Simulation summary

When Zn2In2PNO2 [Pm] is calculated with DFT (LDA), the density of states within about 0.4 eV of the Fermi level is 0.077 states/eV per atom.

We ran optPBE-vdW on phosphorus substituting for selenium in AsCu3Se4 [P-43m] (1 in 16) (remark: doubtful: it includes the strain energy of another functional's geometry) and found that its substitution energy is 0.6 eV.

When tin substituting for gallium (site 4 of 4) in Al2Ga4P3Sb3 [P3m1] (1 in 12) is calculated with MACE-MPA-0+D3(BJ) (machine-learned potential), the substitution energy is 0.7 eV.

When the Cd3Hg2SeTe4 (100) surface [Imm2] (6.8 Å film) is calculated with DFT (r2SCAN), the surface energy is 0.2 J/m².

When a thin film exposing the (0001) face of Co2Se3 (about 10 Å thick, with Mn for the outermost Co) is calculated with hybrid DFT (HSE06), the spin polarisation near the Fermi level is 91.42 %.

When the AgCuNiSn (10-10) surface [R-3m] (3.8 Å film) is calculated with DFT (r2SCAN), the density of states within about 0.2 eV of the Fermi level is 0.498 states/eV per atom.

When Ga2OTi6 [Fm-3m] is calculated with hybrid DFT (HSE06) (remark: doubtful: it includes the strain energy of another functional's geometry), the formation energy is -0.9 eV per atom.

When a neutral platinum-on-bromine antisite in Br2Cl2Cs2Pt [Pmm2] (28-atom cell, from the pure elements) is calculated with DFT (PBEsol), the formation energy is 5.3 eV.

When the CSc4Sn2 (001) surface [I4/mmm] (7.4 Å film) is calculated with DFT (r2SCAN), the electron affinity is 3.5 eV.

When Ti3Nb2C4 [C2/m] is calculated with hybrid DFT (HSE06) (remark: doubtful: it includes the strain energy of another functional's geometry), the formation energy is -0.9 eV per atom.

When CaAg2GeS4 [I222] is calculated with DFT (LDA), the volume is 20 Å³ per atom.

When silicon substituting for germanium in FeGeMn2N [I4/mcm] (1 in 8) is calculated with DFT (PBEsol), the substitution energy is -0.8 eV.